Computed values

When RbBa4O4 in I4/mmm is calculated with DFT-r2SCAN (remark: the magnetic order is undecided), the net spin moment is 0.04 μ_B/atom.
When gamma-CuI in F-43m is calculated with DFT-r2SCAN, the net spin moment is 0.00 μ_B/atom.
When BaZr6Pb in Cmcm is calculated with DFT-PBEsol, the net spin moment is 0.00 μ_B/atom.
When Na3Er4Pd24GaO32 in Im-3 is calculated with DFT-r2SCAN (remark: 4f moments left out), the net spin moment is 0.00 μ_B/atom.
When cadmium(II) telluride in Ima2 is calculated with r²SCAN+rVV10, the net spin moment is 0.00 μ_B/atom.
When GeIr2O6 in P-42_1m is calculated with DFT-r2SCAN, the net spin moment is 0.00 μ_B/atom.
We ran DFT-r2SCAN on NiAlCr4Te8 in F-43m and found that its net spin moment is 0.80 μ_B/atom.
We ran DFT-r2SCAN on Cs2SnSe3 in C2/m and found that its net spin moment is 0.00 μ_B/atom.
We ran r²SCAN+U+rVV10 on TiRuO3 in R-3 and found that its net spin moment is 0.00 μ_B/atom.
When Sr3Rh3Zn in Cmcm is calculated with r²SCAN+rVV10, the net spin moment is 0.00 μ_B/atom.
We ran DFT-r2SCAN on lutetium orthoaluminate in P2_1/m and found that its net spin moment is 0.00 μ_B/atom.
When Hf2GaAl in P2_1/c is calculated with DFT-r2SCAN, the net spin moment is 0.00 μ_B/atom.
When Ca8Cd2As2S7 in R-3m is calculated with r²SCAN+rVV10, the net spin moment is 0.00 μ_B/atom.
We ran DFT-r2SCAN on CsGe in P-43n and found that its net spin moment is 0.00 μ_B/atom.
We ran DFT-HSE06 on BaSr2Be2O3TeSe in R3 and found that its net spin moment is 0.00 μ_B/atom.
When SrCa3Mn8O16 in Pm is calculated with HSEsol, the net spin moment is 0.00 μ_B/atom.
When dipotassium disilicate in Ibam is calculated with DFT-r2SCAN, the net spin moment is 0.00 μ_B/atom.
When Hf2TiN3 in P-3m1 is calculated with DFT-r2SCAN, the net spin moment is 0.00 μ_B/atom.
When Ag2Ta2O7 in Fd-3m is calculated with DFT-r2SCAN (remark: the magnetic order is undecided), the net spin moment is 0.18 μ_B/atom.
We ran r²SCAN+rVV10 on Tl2CuVSe4 in C2 and found that its net spin moment is 0.00 μ_B/atom.
We ran DFT-r2SCAN on MgRh2IrGe2 in Pnma and found that its net spin moment is 0.00 μ_B/atom.
We ran DFT-r2SCAN on samarium dioxymonocarbonate in C2/c (remark: 4f moments left out) and found that its net spin moment is 0.00 μ_B/atom.
We ran DFT-r2SCAN on calcium magnesium nitride in P-3m1 and found that its net spin moment is 0.00 μ_B/atom.
We ran DFT-r2SCAN on CsLi2TaSi4O12 in C2 and found that its net spin moment is 0.00 μ_B/atom.